Q: What does r2SCAN+D3(BJ) give for tetragonal MgPd5Al4 (110) (space group P4/mmm) (6.4 Å film)?
A: The work function φ is 4.7 eV.

Task: estimate the r²SCAN result for trigonal VHfNbC3 (11-20) (space group P3m1) (6.2 Å film).
Answer: work function φ 3.7 eV

Task: estimate the r²SCAN result for monoclinic Hf2Zr2Nb3N7 (001) (space group C2/m) (14.0 Å film).
Answer: work function φ 2.6 eV

Q: What does r²SCAN give for tetragonal Mn5FeCo4 (110) (space group P4/mmm) (5.9 Å film)?
A: The work function φ is 4.4 eV.